Simulation summary

According to a mean-field microkinetic model on r2SCAN+rVV10//rev-vdW-DF2 (worse than guessing on published processes), thermal ALD of Rh on Rh(100) from Rh(MeCp)(chd), then O2, then H2 (doses: 10 Pa for 2 s then 100 Pa for 10 s then 100 Pa for 10 s, with 5 s purges, chd: 1,3-cyclohexadiene) (remark: this model missed its lab check; the model has no sink for the precursor's carbon, so any that stays limits growth; saturation is unsure, as dense layers rebuild the surface; the window has gaps) has an ALD window lower temperature limit, 50–400 °C scan of 75 °C.

At the level of a mean-field microkinetic model on optB88-vdW//rev-vdW-DF2 (worse than guessing on published processes), Pt(111) surface under thermal ALD of Pt with Pt(CH3)2(CO)2, O2 and CH3OH supplied in turn (doses: 10 Pa for 2 s then 100 Pa for 10 s then 100 Pa for 10 s, with 5 s purges) (remark: this model missed its lab check; the model has no sink for the precursor's carbon, so any that stays limits growth; saturation is unsure, as dense layers rebuild the surface) shows an ALD window lower temperature limit, 50–400 °C scan of 225 °C.